{"formula": "Fe2MoNi2", "sg": "C2/m", "xc": "PET-OMat-S (machine-learned potential)", "K0 [GPa]": 190}
{"formula": "Zn3HgCd4Te8", "sg": "C2", "xc": "PET-OMat-S (machine-learned potential)", "K0 [GPa]": 37}